Crystal, Symmetry, Case, Method, Energy of substitution [eV]
PtAuGa2, P-3m1, "Pd substituting for Au, 1 in 9", r2SCAN meta-GGA, -0.70